First-principles data

formula; space group; case; theory; remark; result
a-InGaZnO4 (cooling rate 270 K/ps); -; Zn atom (bonded to 4 O at 1.96 to 2.07 Å), pristine structure from quench run 5; r²SCAN; "such values missed their lab check; a learned potential made the glass; the sign means little, as η is near 1"; "zinc-67 quadrupolar coupling C_Q 14.5 MHz; EFG asymmetry parameter η 0.90"
O-doped layered hexagonal Al0.83Sc0.17N, held flat, with O on 12.5% of anion sites and 4.17% of cation sites vacant for compensation; -; fully relaxed, single Al38Sc8N42O6 SQS; HSE06 on r2SCAN+rVV10 geometries; not checked against measurements; energy difference from the wurtzite phase, E − E_wurtzite 125.4 meV per formula unit
monoclinic HfO2; P21/c; Si on Hf's site next to interstitial O, in its lowest form at each charge; DD-r2SCAN; not checked against measurements; "Ω_rel at q = 0 6.4 Å^3; slope of the defect formation energy versus biaxial strain in the (001) plane (tensile positive) for charge state 0 37 meV/%; strain derivative of the defect formation energy under uniaxial tension along [100], charge state 0 17 meV/%"
the gas-phase reaction Y(iPr)Cl2 → YCl2 + iPr; -; -; a collision-limit estimate on CCSD(T)//PBE0-D3(BJ); not checked against measurements; "upper limit of log10 k∞ (k∞ in s⁻¹) at 200 °C -9.2; upper limit of log10 k∞ (k∞ in s⁻¹) at 300 °C -4.2; upper limit of log10 k∞ (k∞ in s⁻¹) at 400 °C -0.7"
adsorbate-free Al (111) facet; -; S atom (bonded to H and C, and to Al of the surface) of intact adsorbed EtSH, 0.91 nm⁻² coverage; PBEsol ΔSCF on r2SCAN+rVV10 geometries; not checked against measurements; core-level S 2p3/2 binding-energy shift (relative to S bonded to H and C in gaseous EtSH, after adding the adsorbate-free surface's work function) -1.28 eV
diamond (carbon); -; Pt_C, charge state +2; r²SCAN; -; Pt displacement from the ideal lattice site 0.01 Å
MoO(acac)* dissociation to Mo(acac)* + O* on the (321) surface of molybdenum; -; acac: acetylacetonate; harmonic transition-state theory on rev-vdW-DF2; "this method missed its lab check on barriers; the barrier may be far too high, as the path may not begin at the reactant's lowest pose"; "log10 of the forward rate constant in s⁻¹ at 200 °C 0.0; log10 of the forward rate constant in s⁻¹ at 300 °C 2.2; log10 of the forward rate constant in s⁻¹ at 400 °C 3.7; log10 k_b (s⁻¹ per site, unit coverages) at 300 °C 5.4"
polar orthorhombic (Pca21) ZrO2 with Y on 6.25% of the cation sites and compensating vacancies on 1.56% of the O sites; -; (001) film at -3% biaxial strain, one quasi-random Zr30Y2O63 cell, lowest unconstrained path found for polarization reversal in 32 formula units; HSE06 on r2SCAN+rVV10 geometries; -; calculated bandgap energy (at the transition state) 5.00 eV
isolated W adatom on Cu(110); -; -; GGA-PBEsol; "the same calculation in r2SCAN+rVV10 missed its lab check on metal adatoms; the adatom is metastable, as it's lower once it enters or rearranges the surface; functionals disagree on its spin"; E_ads (vs. isolated atom, negative = bound) -4.842 eV
amorphous SiO2 with 4.1 OH per nm²; -; "reaction [C2H3O2]* + HfCp2Cl2 → Cl* + [C2H3O2]Hf(C5H5)2Cl (HfCp2Cl2 = dichlorobis(cyclopentadienyl)hafnium) at a full inhibitor layer of acetic acid (bound by AcOH + OH* → C2H3O2* + H2O; 3.4 per nm²), 1.45 nm² cell, gas at 10 Pa"; transition-state theory on HSE06-D3(BJ)//r2SCAN+rVV10; "not checked against measurements; a spectator ligand has slipped on or left its metal; from a constrained structure, not a true saddle; one patch of a glass that a learned potential made; the slab has a lower form; with estimated vibrations"; "log10 of the net turnover frequency in s⁻¹ at 150 °C, neglecting competing reactions -19.6; log10 of the net turnover frequency in s⁻¹ at 250 °C, neglecting competing reactions -16.5; log10 of the net turnover frequency in s⁻¹ at 350 °C, neglecting competing reactions -14.4"
a-In–Ga–Zn–O with cation ratio In:Ga:Zn = 1:1:4; -; "O atom (bonded to 1 In and 3 Zn; 3.41 Å from the defect) at an O vacancy (charge +2; the missing O was bonded to 1 In and 3 Zn; nearest metals Zn at 2.0 Å, Zn at 2.3 Å, In at 2.4 Å, Zn at 2.6 Å and Zn at 3.3 Å)"; LAK on r2SCAN geometries; "such values missed their lab check; a learned potential made the glass"; ¹⁷O quadrupole coupling C_Q (eQV_zz/h) 2.65 MHz
titanium–cadmium neutral-atom pair in isolation; -; most stable electronic state found, E = 0 for the dissociated atoms; scalar-relativistic MP2; not checked against measurements; "interaction energy at a separation of 1.3 Å 41.62 eV; interaction energy at a separation of 1.4 Å 28.74 eV; interaction energy at a separation of 1.5 Å 19.87 eV; interaction energy at a separation of 1.6 Å 13.84 eV; interaction energy at a separation of 1.8 Å 6.743 eV; interaction energy at a separation of 2 Å 3.238 eV"
germanium; -; Ge_i, ground-state structure at each charge state q; r²SCAN; -; "(2+/0) defect level above the top of the valence band 0.13 eV; pressure derivative of the (+2/0) level position above the valence-band maximum -3 meV/GPa; pressure coefficient of the depth of the (+2/0) charge transition level below the conduction band edge 50 meV/GPa"
pristine TiN(100); -; "surface Ti atom (bonded to 5 N, and to O of the adsorbate; 0.2 Å above the adsorbate-free surface's top heavy atom; one of 2 alike) beside reacted H2O2 (split into 2 × OH (on Ti)), 0.86 nm⁻² coverage"; PBEsol ΔSCF on r2SCAN+rVV10 geometries; "its lab check passed, but had no case like this; its calibration, in a metal, may not carry over; other products may be lower"; BE(Ti 2p3/2) relative to the Fermi edge with single-line experimental calibration 455.47 eV
GaN (P63mc) with Zn on 1.39% of the Ga sites (6.1×10²⁰ cm⁻³); -; periodic array of neutral dopants, at the undoped r2SCAN lattice, no spin-orbit coupling; LAK on r2SCAN geometries; not checked against measurements; impurity potential seen by holes 0.08 eV from E_V at a crystal momentum transfer of 0.40 Å⁻¹ (rms matrix element × V_cell) 73 eV Å³
HfO2/SiO2 on Si(001) (model 2); -; "Si atom (bonded to 4 O at 1.60 to 1.63 Å; 1.7 Å into the amorphous SiO2 from the Si/SiO2 interface at the channel's lower face) in a stack"; r2SCAN ΔSCF on HSE06 geometries; "atoms' shifts narrowly missed their lab check; one small model of the interface; the frozen core made Si's shifts 12% too large in test molecules; includes this model's interface dipole"; ΔE_B(Si 2p) referenced to the average line position inside the silicon 3.56 eV